When YSc2Al (Immm) is calculated with r2SCAN, the per-atom electron population of the occupied Y(4d) states is 2.2, the centre of gravity of the occupied Y 4d states with respect to the Fermi energy is -1.32 eV, the per-atom electron population of the occupied Sc(3d) states is 1.8, the centre of gravity of the occupied Sc 3d states with respect to the Fermi energy is -0.92 eV, the per-atom electron population of the occupied Al(3p) states is 2.5 and the centre of gravity of the occupied Al 3p states with respect to the Fermi energy is -1.93 eV.

When AgCu2Br6 (C2/c) is calculated with r2SCAN+U+rVV10, the Fermi-level density of states is 0.53 per eV per atom.